With binary-encounter-Bethe (BEB) theory on G0W0 levels//ωB97X-D3(BJ), we obtain for gaseous NbCl5(C2H4) (name: pentachloro(ethylene)niobium) (remark: not checked against measurements) an electron-impact ionization rate coefficient (Maxwellian electrons, kT = 2 eV) of 5.3e-16 m³/s, an electron-impact ionization rate coefficient (Maxwellian electrons, kT = 3 eV) of 5.1e-15 m³/s, an electron-impact ionization rate coefficient (Maxwellian electrons, kT = 5 eV) of 3.6e-14 m³/s and an electron-impact ionization rate coefficient (Maxwellian electrons, kT = 10 eV) of 1.9e-13 m³/s.
With r²SCAN+rVV10, we obtain for a slab model of the monoclinic Hf₀.₅Zr₀.₅O₂ (001) surface (P21/c, free-standing, 6 cation layers) (Hf and Zr in alternate planes, 2×1 cell, bare, doped with 1 Y for Hf and 1 interstitial H per 53 Å² cell, dopants in the outermost cation layer at the face with the lower vacuum level before doping) (remark: not checked against measurements) a solution energy (taking up bixbyite Y2O3 and H2O and giving off monoclinic HfO2) of -1.739 eV per Y and a change on doping in the vacuum-level step (face with the higher vacuum level before doping minus face with the lower vacuum level before doping) of 0.73 eV.
Calculations on the etch step (*Si)2(*SiF)GeF + HF(g) → (*Si)2GeF2 + *SiHF (HF breaking the Ge-Si dimer bond; Ge in place of the reacting Si atom) on Si(100)-(2×1) passivated with one F per dimer atom (two per dimer) (1.18 nm² slab cell) with r²SCAN+rVV10 yield a zero-point correction to the adsorption energy before reaction of 0.07 eV.
With HSE06, we obtain for a B–Si defect pair (BN–SiB) in h-BN in P6₃/mmc (at the measured lattice, charge 0, spin 1/2, about Cs symmetry, nucleus: N with 3 B at 1.45 to 1.46 Å, 3.18 Å from the atom with the most spin) a net p spin on the atom (in its PAW sphere) of 0.011 electrons.
Calculations on Na substituting for Dy (NaDy) in cubic Dy₂O₃ (at the 8a Wyckoff position with 6 O nearest neighbours, average distance 2.28 Å) with DD-RSH-CAM yield a zero phonon line (electron capture at charge -1) of 4.43 eV, a relaxation energy (electron capture at charge -1) of 1.35 eV, a mean phonon energy (electron capture at charge -1) of 45 meV, a lower bound on the Huang Rhys factor (electron capture at charge -1) of 30.2, a classical barrier to nonradiative capture (electron capture at charge -1) of 1.75 eV and an emission peak if radiative (electron capture at charge -1) of 3.08 eV.
With HISS, we obtain for the B_Si–H complex near the Si(001)/SiO₂ interface (Si side of interface 1, d = 0.6 Å) (remark: one site in one model; shallow levels aren't counted) a stable charge across the gap of Si of 0.00 e.
With r2SCAN, we obtain for an O atom (neighbours Ga at 1.82 Å (which has 4 O), Ga at 1.85 Å (4 O), Zn at 2.07 Å (5 O); 2.41 Å from the defect) at an O vacancy with one H 2.2 Å away (charge -1; as H on metal; the missing O was bonded to 2 Ga and 1 Zn; the metals nearest to the vacant site are Ga at 1.2 Å, Zn at 1.9 Å, Ga at 2.4 Å, Ga at 2.7 Å and Zn at 3.1 Å) in amorphous gallium-zinc oxide (2:1 Ga:Zn) (remark: such values missed their lab check; a learned potential made the glass; metals trap two of the electrons) a quadrupole coupling C_Q of ¹⁷O of 5.28 MHz and a field-gradient asymmetry η of 0.35.
With PBEsol on rescaled r²SCAN geometries, we obtain for P in an interstitial position (Pᵢ) in cubic Mo₃Si in Pm-3n (another low-energy site, P with 1 Si and 5 Mo neighbors, 1.42 Å from the nearest ideal Si lattice position) (remark: not checked against measurements) a relative energy (above r2SCAN's most stable site, which has P next to 1 Si and 3 Mo, host Si displaced off the lattice sites; without zero-point energy) of -0.06 eV.
Calculations on a C–C defect pair (CS–CS) in molybdenite (MoS₂) in P6₃/mmc (2H polytype, at the measured lattice, charge 0, D3h symmetry, local vibrational mode: the 4th highest of 5, shared by the defect's C and C) with r2SCAN yield an isotope shift of the harmonic wavenumber (¹³C in place of ¹²C at both of the defect's C) of -15.1 cm-1.
Calculations on K on Ti's site in TiSi2 in Cmcm with r2SCAN (remark: not checked against measurements) yield a solution energy (against bulk K and bulk Ti) of 6.33 eV.
Calculations on a Zn atom (bonded to 4 O; 3.33 Å from the defect) at an O vacancy with one H 3.6 Å away (charge -1; as H on metal; the missing O was bonded to 4 Zn; the metals nearest to the vacant site are Zn at 1.6 Å, In at 1.6 Å, Zn at 1.9 Å, Zn at 3.3 Å and Zn at 3.5 Å) in amorphous InGaZnO_x (In/Ga/Zn molar ratio 1/3/6) with HSE06 on r²SCAN geometries (remark: such values missed their lab check; a learned potential made the glass; metals trap two of the electrons, and in HSE06 such forms are almost never as stable as charge +1; the sign means little, as η is near 1) yield a quadrupole coupling C_Q of ⁶⁷Zn of -28.6 MHz.
Calculations on O vacancy in amorphous In–Ga–Zn–O with a cation ratio In:Ga:Zn of 10:1:1 (Fermi energy at EC, chemical potential set by ½O₂) with HISS (remark: a learned potential made the glass; not checked against measurements) yield a standard deviation over samples of the formation energy at the most stable site (charge +2) of 0.19 eV.
Calculations on an In atom (bonded to 5 O; 3.97 Å from the defect) at an O vacancy (charge +2; the missing O was bonded to 3 In and 1 Ga; nearest metals In at 2.4 Å, Ga at 2.5 Å, In at 2.5 Å, In at 2.6 Å and Ga at 3.3 Å) in amorphous indium-gallium oxide (2:1 In:Ga) with LAK on r²SCAN geometries (remark: such values missed their lab check, which had only other elements; a learned potential made the glass; includes a lasting rearrangement of the glass) yield a quadrupole coupling C_Q of ¹¹⁵In of -276 MHz.
With G0W0@ωB97X-D3(BJ)//ωB97X-D3(BJ), we obtain for gaseous GaMe(NiPr2) (name: (diisopropylamido)(methyl)gallium) (remark: not checked against measurements) a binding energy of occupied level 13 (counted from the highest, with levels of like energy grouped) of 15.4 eV, a binding energy of occupied level 14 (counted from the highest, with levels of like energy grouped) of 16.4 eV, a binding energy of occupied level 15 (counted from the highest, with levels of like energy grouped) of 18.0 eV, a binding energy of occupied level 16 (counted from the highest, with levels of like energy grouped) of 19.7 eV, a binding energy of occupied level 17 (counted from the highest, with levels of like energy grouped) of 21.9 eV and a binding energy of occupied level 18 (counted from the highest, with levels of like energy grouped) of 22.1 eV.
Calculations on the band of the Ir-O stretch of O bonded to Ir and Mo (one mode per cell) at the reacting site after the step MoOCl4 → MoOCl3* + Cl* on uncovered (111) face of iridium (1.0 nm² per periodic cell) with rev-vdW-DF2 (remark: not checked against measurements; the product may have lower forms) yield an infrared intensity (per cell, field normal to the surface) of 14 km/mol.
With r²SCAN+rVV10, we obtain for the etch step *Mg + *OH + HF(g) → *Mg-F + H2O(g) (HF turning OH into H2O) on MgO(111) with a hydroxylated surface of 13.1 bridging OH/nm² (A_cell = 0.91 nm²) a change in the cell's outward dipole (after the step, with any gaseous product gone, from the surface before the step) of -0.14 e Å.